First-principles data

| crystal | symmetry | case | method | remark | substitution energy [eV] |
|---|---|---|---|---|---|
| rhombohedral Cd3HgZn4Te8 | R3m, No. 160 | vanadium-for-Zn substitution (site 2 of 4), substitution level 1/12 | DFT (LDA) | doubtful: it includes the strain energy of another functional's geometry | 1.8 |
| T′-phase lanthanum cuprate | - | boron-on-copper substitution, 1 in 5 | DFT (r2SCAN) | - | -3.9 |
| monoclinic LiInP2O7 | P21, No. 4 | Mg-for-Li substitution (Mg_Li), substitution level 1/6 | PBEsol+D3(BJ) | doubtful: it includes the strain energy of another functional's geometry | 1.2 |
| orthorhombic CaF2 | - | Sc-for-Ca substitution (Sc_Ca), substitution level 1/8 | DFT (PBEsol) | - | 2.4 |